Computed values

When a Ga atom (bonded to 4 O at 1.84 to 1.92 Å) in InGaZnO4 (amorphous, low density, 5.53 g/cm³) (quenched structure 7, no defects) is calculated with r2SCAN (remark: such values missed their lab check; a learned potential made the glass; the sign means little, as η is near 1), the quadrupole coupling C_Q of ⁷¹Ga is 11.9 MHz and the field-gradient asymmetry η is 0.90.